DFT results

We ran r2SCAN+U on Rb2V4O9 [P42/m] and found that its mean Bader basin volume V<sub>Bader</sub> of Rb is 27.5 Å³, its mean Bader basin volume V<sub>Bader</sub> of V is 8.0 Å³ and its mean Bader basin volume V<sub>Bader</sub> of O is 16.8 Å³.
When monoclinic Li<sub>2</sub>N<sub>6</sub>Ta<sub>3</sub>U [C2/m, No. 12] is calculated with r2SCAN, the net magnetic moment μ is 0.0 μB/atom.
When HoCoGe2 [Cmcm] is calculated with r2SCAN, the n(Ho 5d) per atom summed over filled states is 2.2, the occupied Ho 5d band center relative to the Fermi level is -2.91 eV, the n(Co 3d) per atom summed over filled states is 8.0, the occupied Co 3d band center relative to the Fermi level is -1.64 eV, the n(Ge 4s) per atom summed over filled states is 1.3 and the occupied Ge 4s band center relative to the Fermi level is -9.22 eV.
We ran r2SCAN on tetragonal Ga<sub>6</sub>IrY [P4/mmm, No. 123] and found that its shear modulus μ is 33.1 GPa, its tensile modulus is 89.2 GPa, its Poisson's coefficient ν is 0.35, its ρ is 7.98 g cm⁻³, its bulk modulus B is 98.0 GPa and its universal anisotropy index (5G_V/G<sub>R</sub> + K<sub>V</sub>/K<sub>R</sub> − 6) is 0.23.
When hexagonal B<sub>6</sub>BaEu<sub>6</sub>H<sub>2</sub>O<sub>26</sub>Si<sub>3</sub> [P6mm, No. 183] is calculated with r2SCAN, the n(H 1s) per atom summed over filled states is 0.3, the band center ε_1s − E<sub>VBM</sub> of occupied H states is -5.49 eV, the n(Si 3p) per atom summed over filled states is 0.9, the band center ε_3p − E<sub>VBM</sub> of occupied Si states is -4.33 eV, the n(B 2p) per atom summed over filled states is 1.0 and the band center ε_2p − E<sub>VBM</sub> of occupied B states is -5.36 eV.
We ran r2SCAN+rVV10 on La5SbS4 [Immm] and found that its ω<sub>p</sub> is 4.27 eV, its rms Fermi velocity ⟨v_F²⟩^(1/2) is 6.07 ×10⁵ m/s, its electrical resistivity times electron MFP is 17.0 ×10⁻¹⁶ Ω m², its smallest intraband plasma frequency is 3.46 eV, its plasma frequency along the direction where it is highest is 4.87 eV and its resistivity–mean free path product along the best axis is 13.9 ×10⁻¹⁶ Ω m².
When triclinic BaNpO<sub>4</sub>(OH)·H<sub>2</sub>O [P-1, No. 2] is calculated with r2SCAN, the n(Ba 5p) per atom summed over filled states is 5.9, the band center ε_5p − E<sub>VBM</sub> of occupied Ba states is -10.21 eV, the n(Np 6d) per atom summed over filled states is 1.7, the band center ε_6d − E<sub>VBM</sub> of occupied Np states is -3.04 eV, the n(Np 5f) per atom summed over filled states is 3.6 and the band center ε_5f − E<sub>VBM</sub> of occupied Np states is -1.73 eV.
When orthorhombic potassium tetrathiovanadate [Pnma, No. 62] is calculated with r2SCAN+rVV10, the energy separation between the two highest valence bands is 0.05 eV.